| Compound | Space group | Case | Method | Shortest He-Ti distance [Å] | Shortest He-C distance [Å] | Distance of He from the nearest ideal C site (a vacated one) [Å] |
|---|---|---|---|---|---|---|
| titanium carbide | #225 | interstitial He atom, lowest-energy site, He kicks out C and occupies its site, He coordinated by 6 Ti and 4 C, host C displaced off-lattice | r2SCAN | 2.10 | 2.46 | 0.51 |